First-principles data

Task: estimate the a mean-field microkinetic model on rev-vdW-DF2 (worse than guessing on published processes) result for thermal ALD of NbSi2 on Si-terminated NbSi2(10-12) from NbH3Cp2, then SiH4 (doses: 10 Pa for 2 s then 100 Pa for 10 s, with 5 s purges) (remark: this model missed its lab check; the model has no sink for the precursor's carbon, so any that stays limits growth; saturation is unsure, as dense layers rebuild the surface; no growth of NbSi2, with solid SiC favoured; that may be false, as this functional puts deposition too far uphill).
Answer: net Nb GPC at 400 °C 0.00 atoms/nm² and net Si GPC at 400 °C 0.00 atoms/nm²